amorphous In-Ga-Zn oxide (In:Ga:Zn = 10:1:1), In atom (bonded to 6 O; 3.80 Å from the defect) at an O vacancy (charge +2; the missing O was bonded to 2 In and 1 Zn; nearest metals In at 2.4 Å, Zn at 2.5 Å, In at 2.6 Å, In at 3.3 Å and In at 3.6 Å) / LAK on r2SCAN geometries (remark: such values missed their lab check, which had only other elements; a learned potential made the glass; the structure isn't a minimum in HSE06; includes a lasting rearrangement of the glass) / ¹¹⁵In C_Q 128 MHz